| formula | system | functional | total spin magnetic moment of the cell [μ_B] | largest atomic spin magnetic moment [μ_B] |
|---|---|---|---|---|
| wurtzite-stannite Cu2HgS4Si | Fe_Hg, 1 in 4 | DFT-PBEsol | 4 | 3.034 |